DFT results

PH₃ on Al-terminated RuAl(100); RPBE//rev-vdW-DF2 (remark: the same calculation in rev-vdW-DF2 missed its lab check); adsorbate binding energy (negative = attractive) -0.14 eV
CH₂CHCHCO_ads on iridium (211); optB88-vdW//rev-vdW-DF2 (remark: the same calculation in rev-vdW-DF2 missed its lab check); adsorbate binding energy (negative = attractive) -3.43 eV; reaction energy to form it from the gases CH₄, H₂O and H₂ 2.87 eV